[DFT (r2SCAN)] tetragonal AlPt3 [No. 127], calcium-for-platinum substitution (Ca_Pt) (site 3 of 3), on 1 of 24 sublattice sites (remark: doubtful: a label or description may not fit the structure that was computed): energy of substitution = -0.3 eV
[hybrid DFT (HSE06)] copper(II) molybdate-III, magnesium-for-copper substitution (Mg_Cu), on 1 of 4 sublattice sites (remark: not the ground state; doubtful: it includes the strain energy of another functional's geometry): energy of substitution = -4.5 eV
[DFT (LDA)] BaCN2 [R-3c], Pb substituting for Ba, 1 in 12 (remark: doubtful: it includes the strain energy of another functional's geometry): energy of substitution = 4.2 eV
[hybrid DFT (HSE06)] LaRu2YZn [No. 8], titanium-for-yttrium substitution (Ti_Y), on 1 of 6 sublattice sites: energy of substitution = 0.8 eV